First-principles data

Q: What does DFT (PBEsol) give for cubic CrMnCoSi(110) (space group No. 216) (7.9 Å slab) (remark: doubtful)?
A: The work function φ is 4.81 eV.